Compound & Symmetry & Theory & Remark & Formation energy referenced to the P21 phases of AsOF and SbOF [meV per atom] \\
\hline
SbAs3O4F4 & P1 & rev-vdW-DF2 & doubtful: it includes the strain energy of another functional's geometry & 2.689 \\